RhCo2Ni2 (Immm) by DFT-LDA (remark: doubtful: it includes the strain energy of another functional's geometry) -> energy of mixing from RhCo4 and RhNi4 in the Immm structure -4.870 meV/atom
lanthanum tantalate (I-4m2, #119), (100) slab, 8.0-Å-thick slab by MACE-MPA-0 (machine-learned potential) -> surface energy 0.5 J/m²
ordered Sc0.5In0.25Al0.25N (Pmmm, #47) by DFT (PBE) -> bulk modulus 194 GPa
ordered In0.75Ga0.25Te0.5Se0.5 (P3m1, #156) by PBE+D4 -> calculated gap between filled and empty levels 0.080 eV
CuTe2I (P2_1/c, #14), (110) slab, 8.0-Å-thick slab by DFT (PBEsol) -> ionization energy 5.1 eV
InBi2SbTe6, neutral antimony antisite on the bismuth site (site 1 of 2) in a sheet, 20-atom host supercell by PBE+D3 (remark: doubtful) -> ionization energy 5.2 eV
ordered Mg0.375Cd0.125Zn0.5O (Pm, #6), neutral magnesium-site vacancy (site 3 of 3), 32-atom host supercell by DFT (PBE) -> calculated widest gap near the Fermi level 1.313 eV, calculated gap between filled and empty levels 0.000 eV
GaIn2Te2Se (P3m1, #156), (11-20) slab, 8.4-Å-thick slab by revPBE (remark: doubtful: it includes the strain energy of another functional's geometry) -> surface energy 0.0 J/m²
SnTaSe4 (P2/m, #10), free-standing 2D crystal, 2-layer slab by DFT-LDA -> work function 5.5 eV
Zn2Cd2Se3Te (P3m1) by mBJ -> calculated widest gap near the Fermi level 1.882 eV, calculated gap between filled and empty levels 1.882 eV
rutile tungsten dioxide (P4_2/mnm, #136), (110) slab, 3.5-Å-thick slab by DFT (PBE) -> calculated band gap 0.0 eV
Al4WTi (Amm2, #38) by EAM (force field) -> volume 17 Å³ per atom
In2SrP2 (P6_3/mmc, #194) by PBE+D3(BJ) -> calculated widest gap near the Fermi level 0.214 eV, calculated gap between filled and empty levels 0.214 eV
CuCoAl2 (P4/mmm, #123), (110) slab, 4.0-Å-thick slab by r2SCAN meta-GGA (remark: doubtful: it includes the strain energy of another functional's geometry) -> surface energy 1.9 J/m²
ZrSiC2 (P63mc), (11-20) surface, 8.2 Å film by DFT (PBE) (remark: doubtful: it includes the strain energy of another functional's geometry) -> surface energy 1.1 J/m²
Sb4Se3Te3 (C2/m), (010) surface, 6.2 Å film by r2SCAN meta-GGA (remark: doubtful: it includes the strain energy of another functional's geometry) -> surface energy 0.4 J/m²
CoCuSi2 (Pmn21), (010) surface, 15.6 Å film by DFT (PBE) -> density of states within about 0.2 eV of the Fermi level 0.424 states/eV per atom
monoclinic AlNbO4 (C2/m) by DFT (PBE) -> calculated band gap 3.6 eV
CuNi2Ir (Pmmm, #47), (110) slab, 4.2-Å-thick slab by DFT (PBEsol) -> density of states within about 0.2 eV of the Fermi level 1.853 states/eV per atom
vacancy-ordered double perovskite potassium hexabromoplatinate, (111) slab, 6.1-Å-thick slab by HSE06@PBE -> ionization energy 7.1 eV
L10 PtCo by rVV10 (remark: doubtful: it includes the strain energy of another functional's geometry) -> formation energy -0.1 eV per atom
wurtzite magnesium telluride, (11-20) slab, 20.5-Å-thick slab by PW91 -> calculated smallest direct gap 2.548 eV; vs measured: bulk MgTe (β, wurtzite, P63mc): band gap = 3.49 eV (direct)
InCu2La2 (P4/mbm, #127), (101) slab, 7.1-Å-thick slab by DFT (PBE) -> surface energy 1.0 J/m²
IrRu (R-3m, #166), (10-11) slab, 4.7-Å-thick slab by DFT (PBE) -> density of states within about 0.2 eV of the Fermi level 1.606 states/eV per atom